DFT results

Within r2SCAN+SOC, AlB2-type chromium diboride is found to have a net magnetic moment μ of 0.67 μB/atom.
Within PBEsol+SOC, EuIr<sub>2</sub>Ge<sub>2</sub> in I4/mmm is found to have a net magnetic moment μ of 1.35 μB/atom.
MnRhPtAl in F-43m was studied in r2SCAN-L, where its net magnetic moment μ equals 1.20 μB/atom.
Within DFT-PBEsol, ordered MgScMo<sub>0.5</sub>W<sub>0.5</sub>O<sub>4</sub> in C2/m (pressurized to 10 GPa) (remark: not the ground state) is found to have a net magnetic moment μ of 0.01 μB/atom.